First-principles data

| Crystal | Space group | Case | Functional | Remark | Largest local magnetic moment (spin contribution) [μ_B] |
|---|---|---|---|---|---|
| CuH2O6Se2 | P21/c | - | DFT (PBEsol) | not the ground state | 0.621 |
| zinc molybdate (ZnMoO4) | P2/c | H_O (2-fold site), 1 in 16 | HSE06 hybrid DFT | doubtful: two programs disagree under PBEsol | 0.497 |
| CrO6Pd2 | C2/m | free-standing 2D crystal, 3 layers | HISS | - | 1.837 |
| As2Rb2V | Ibam | - | r²SCAN+rVV10 | - | 1.433 |
| BaSr2CrF8 | P-1 | - | HSE06 hybrid DFT | - | 3.291 |
| lithium metasilicate (Li2SiO3) | Cmc21 | neutral v_Si, 36-atom cell | DFT (PBEsol) | doubtful | 0.720 |
| (010)-oriented BiCuMnSe3 surface | P21/m | 7.9 Å film | DFT-LDA | not the ground state | 4.116 |
| (001)-oriented F6FeY surface | Fm-3m | 12.3 Å film | TASK | - | 4.413 |